Simulation summary

tetragonal GeO$_{2}$, Gd replacing Ge by r²SCAN -> distance between Gd and its nearest neighbor O in the 0 charge state 2.05 Å, Δr(Gd) from the lattice site, q = 0 0.41 Å, distance between Gd and its nearest neighbor O in the -1 charge state 2.09 Å, Δr(Gd) from the lattice site, q = -1 0.35 Å
trigonal LN, Gd_Li defect by DD-RSH-CAM -> distance between Gd and its nearest neighbor O in the +2 charge state 2.21 Å, Δr(Gd) from the lattice site, q = +2 0.40 Å, distance between Gd and its nearest neighbor O in the +1 charge state 2.20 Å, Δr(Gd) from the lattice site, q = +1 0.51 Å